First-principles data

At the HSE level, InCu3O2 [R-3m] (at p = 5 GPa) shows a mean density of states in a window of roughly ±0.2 eV centred on E_F of 0.062 states/eV per atom.
At the HSE level, Sc4Au3In [R-3m] (+1% equibiaxial strain in (10-10)) shows a mean density of states in a window of roughly ±0.2 eV centred on E_F of 0.507 states/eV per atom, an E_strained − E_unstrained of 1.967 meV per atom and a mean in-plane stress σ_∥ (positive = tensile) of 1.573 GPa.
According to HSE, Ta3Ti2N5 [P-6m2] has a mean density of states in a window of roughly ±0.2 eV centred on E_F of 0.138 states/eV per atom, a spin polarisation near the Fermi level of -71.88 % and a highest spin magnetic moment among all atomic sites of 0.605 Bohr magnetons.
According to LDA, TaW3Nb2 [Cmm2] (on the lattice of TaW3Mo2) has a mean density of states in a window of roughly ±0.2 eV centred on E_F of 0.638 states/eV per atom.
At the LDA level, Ru3Pt2Ni [P4/mmm] shows a mean density of states in a window of roughly ±0.2 eV centred on E_F of 1.282 states/eV per atom.
At the WC level, Mn2B2Si [Cmmm] (-1.6% biaxial strain in the (001) plane) shows a mean density of states in a window of roughly ±0.2 eV centred on E_F of 0.512 states/eV per atom.
According to LDA, HfOsCoGa [F-43m] has a mean density of states in a window of roughly ±0.2 eV centred on E_F of 0.246 states/eV per atom and a Fermi-surface average of v_F of 2.552 10⁵ m/s.
According to LDA, Y2ZrZn [P4mm] has a mean density of states in a window of roughly ±0.2 eV centred on E_F of 1.199 states/eV per atom and a Fermi-surface average of v_F of 2.431 10⁵ m/s.